First-principles data

r2SCAN on HSE06 geometries run on low quartz (silicon dioxide), C_{Si}–As_{Si}, charge 0, spin 1/2, about C1 symmetry, nucleus: O with 1 Si at 1.62 Å and 1 As at 1.73 Å, 1.73 Å from the atom with the most spin, the lower in isotropic coupling's size of 2 such (remark: this charge is never the stable one) finished: quadrupole coupling eQVzz/h of ¹⁷O = -8.02 MHz, net spin on the atom (in its Voronoi cell) = 0.035 electrons
r2SCAN on HSE06 geometries run on baddeleyite-type hafnium dioxide, V_{O}–Mg_{Hf}, charge +1, spin 1/2, on the O site with 3 Hf at a mean 2.08 Å, about C1 symmetry, nucleus: O with 1 Mg at 2.18 Å and 2 Hf at 2.18 to 2.28 Å, with the most spin (remark: this charge is never the stable one) finished: quadrupole coupling eQVzz/h of ¹⁷O = -12.6 MHz, net spin on the atom (in its Voronoi cell) = 0.747 electrons